Computed values

CdSnZn2Te4 (#12) ((010)-plane biaxial strain: +3%) was studied in PBEsol, where its volume equals 26.4 Å³ per atom.
W3Ti (#40) was studied in PBEsol, where its volume equals 15.8 Å³ per atom.